Q: What does PBEsol give for tetragonal MgCdSi<sub>2</sub>P<sub>4</sub> [#82] ((001)-plane biaxial strain: +2.4%)?
A: The strain energy E<sub>s</sub> is 6.187 meV per atom and the half-trace of the in-plane stress tensor (compression negative) is 1.932 GPa.

Task: estimate the r2SCAN result for Al2GaInP4 [#8] (-4.5% biaxial strain in the (001) plane, other dimensions held).
Answer: strain energy E<sub>s</sub> 59.71 meV per atom and half-trace of the in-plane stress tensor (compression negative) -10.74 GPa